Computed values

PBE run on orthorhombic ScTiN2 (space group Pmmn, No. 59), neutral v_N center (next to 2 Sc and 4 Ti), 32-atom cell, from the pure elements finished: defect formation energy = 3.13 eV
PET-MAD-S 1.6 (machine-learned potential) run on Mg2TeS (space group P-4m2), neutral F interstitial, 32-atom cell, from the pure elements finished: defect formation energy = -4.55 eV